{"compound": "W", "space_group": "Im3̄m", "system": "ordered substitutional alloy with Se occupying 1/16 of the W sites, W₁₅Se (Pm-3m), neutral cell", "method": "r2SCAN", "mean lattice constant a (of the host's cell) [Å]": 3.166}
{"compound": "Cu", "space_group": "Fm3̄m", "system": "ordered substitutional alloy with Ti occupying 1/16 of the Cu sites, Cu₁₅Ti, neutral, Im-3m symmetry", "method": "RPBE", "mean lattice constant a (of the host's cell) [Å]": 3.705}